We ran optB88-vdW on La4PtNi3 (Pmm2) (remark: doubtful: it includes the strain energy of another functional's geometry) and found that its ΔHf is -0.61 eV/atom.
We ran r2SCAN+D3(BJ)-ATM on a free-standing 2D crystal of monoclinic ZrS2I2 (C2/m) (thickness of 2 layers) and found that its valence band maximum below the vacuum level is 6.28 eV.
We ran GGA-PBEsol on hexagonal InNiLa (P-62m) and found that its volume per atom is 21.5 Å3/atom.
We ran GGA-PBEsol on MgCdHgTe3 (Cm) and found that its calculated band gap Eg is 0.67 eV.
When Zn substituting for Cu in ZrCuSiP (P4/nmm) (1 in 8) is calculated with SevenNet-l3i5 (machine-learned potential), the ΔE_sub is 0.56 eV.
We ran r²SCAN on a neutral O vacancy (Vac_O) (site 2 of 4) in monoclinic VHfSi2O7 (C2) (33-atom supercell) and found that its total magnetic moment per cell is 9 μB and its maximum local spin moment is 2.409 μB.
We ran r²SCAN on monoclinic Pt4Fe3Ti2 (C2/m) and found that its ΔHf is -0.62 eV/atom.
We ran SevenNet-0 (machine-learned potential) on Rh substituting for Co in Co2FeSi (Fm-3m) (1 in 16) and found that its ΔE_sub is -0.17 eV.
When the (11-20) surface of CoCu2 (P-6m2) (7.4 Å film) is calculated with r²SCAN, the mean NN distance is 2.407 Å, the geometric slab thickness excluding atomic radii is 6.167 Å and the closest atom–atom distance is 2.320 Å.
When Bi substituting for Ge in Ba2FeGe2O7 (P-421m) (1 in 8) is calculated with r2SCAN+rVV10, the total magnetic moment per cell is 17 μB and the maximum local spin moment is 3.580 μB.
When Hg at the Zn position (HgZn) (next to 8 Pt and 4 Zn) in orthorhombic Zn3Pt5 (Cmmm) (doped with 8.33% mercury) is calculated with HSE06, the near-Fermi-level density of states (DOS, window half-width ≈ 0.4 eV) is 0.399 states/eV per atom.
We ran HSE06 on LiY3 (P63/mmc) and found that its ΔHf is 0.20 eV/atom.